formula, space group, theory, specific surface energy [J m-2]
(110) tetragonal MgBeS2 surface, I-42d, r²SCAN, 0.64